Simulation summary

Q: What does DFT (r2SCAN) give for Pb2 Rb2 Se4 Sr1 (space group C2/m)?
A: The harmonic mean of the directional hole effective masses is 1.047 m_0 and the highest phonon frequency at q = 0 for the cell used in the calculation is 178.9 cm⁻¹.

Q: What does DFT-LDA give for LuCN2F (space group Cmcm)?
A: The harmonic mean of the directional hole effective masses is 0.878 m_0, the Hill-averaged shear modulus GH is 64.54 GPa, the Young's modulus E in the Hill approximation is 162.8 GPa, the Poisson's ratio (Voigt–Reuss–Hill average) is 0.261 and the polycrystalline longitudinal sound velocity is 5.205 km/s.

Task: estimate the rSCAN result for Ag1 Ga1 Te3 Zn1 (space group Cm).
Answer: harmonic mean of the directional hole effective masses 0.603 m_0

Q: What does DFT (r2SCAN) give for Pb5 Sr1 Te6 (space group C2/m)?
A: The harmonic mean of the directional hole effective masses is 0.224 m_0.

Q: What does SCAN+rVV10 give for Ba1 Li2 Sb2 Sr1 (space group P-4m2)?
A: The harmonic mean of the directional hole effective masses is 1.076 m_0.

Q: What does DFT (r2SCAN) give for Nb1 O7 Sr2 Ta1 (space group Cm)?
A: The harmonic mean of the directional hole effective masses is 1.921 m_0, the highest phonon frequency at q = 0 for the cell used in the calculation is 878.8 cm⁻¹ and the ΔE_mix vs. C2/m Sr₂Nb₂O₇ and C2/m Sr₂Ta₂O₇ is 0.241 meV per atom.

Task: estimate the DFT-LDA result for Br1 Na1 O6 Ra2 (space group Fm-3m) (remark: doubtful).
Answer: harmonic mean of the directional hole effective masses 2.609 m_0

Q: What does r2SCAN+rVV10 give for S2 Sn1 Zn1 (space group R3m)?
A: The harmonic mean of the directional hole effective masses is 0.582 m_0.

Q: What does DFT (r2SCAN) give for Sc2YGaN4 (space group R3m)?
A: The harmonic mean of the directional hole effective masses is 0.671 m_0.

Q: What does DFT (PBEsol) give for Al1 As2 B2 P1 (space group Imm2)?
A: The harmonic mean of the directional hole effective masses is 0.259 m_0, the Hill-averaged shear modulus GH is 82.22 GPa, the Young's modulus E in the Hill approximation is 199.6 GPa, the Poisson's ratio (Voigt–Reuss–Hill average) is 0.214 and the theoretical Vickers hardness (Hv, empirical model) is 12.41 GPa.

Q: What does DFT (PBEsol) give for Mg1 Se4 Tl2 (space group P-42m) (remark: doubtful: the gap is so narrow that the bands may be inverted)?
A: The harmonic mean of the directional hole effective masses is 0.114 m_0.

Task: estimate the DFT (PBEsol) result for Cd2 Mg1 S6 Zn3 (space group P3m1).
Answer: harmonic mean of the directional hole effective masses 0.505 m_0, Hill-averaged shear modulus GH 23.35 GPa, Young's modulus E in the Hill approximation 62.73 GPa, elastic modulus C11 96.95 GPa and elastic modulus C12 51.69 GPa

Q: What does r2SCAN+D3(BJ) give for Ge2AsPSe2 (space group P-1)?
A: The harmonic mean of the directional hole effective masses is 0.530 m_0, the highest phonon frequency at q = 0 for the cell used in the calculation is 351.1 cm⁻¹ and the ΔE_mix vs. C2/m GeAsSe and C2/m GePSe is 3.861 meV per atom.

Task: estimate the DFT (PBEsol) result for Mg3 S1 Te2 (space group Imm2).
Answer: harmonic mean of the directional hole effective masses 0.688 m_0, Hill-averaged shear modulus GH 13.44 GPa, Young's modulus E in the Hill approximation 36.41 GPa, Poisson's ratio (Voigt–Reuss–Hill average) 0.355 and polycrystalline longitudinal sound velocity 4.189 km/s

Task: estimate the TASK result for Hf1 Se10 Sn4 (space group P-3m1).
Answer: harmonic mean of the directional hole effective masses 0.936 m_0

Task: estimate the hybrid DFT (HSE06) result for Bi1 Cs1 F6 Zn1 (space group P312) (remark: doubtful).
Answer: harmonic mean of the directional hole effective masses 5.080 m_0